{"compound": "Ru3Si (102)", "space_group": "No. 123", "system": "slab: large", "method": "BEEF-vdW, on RPBE's structures", "adsorption energy of H2O by BEEF-vdW [eV]": -0.37, "adsorption energy of NH3 by BEEF-vdW [eV]": -0.85, "adsorption energy of H2O less that of NH3 by BEEF-vdW [eV]": 0.49}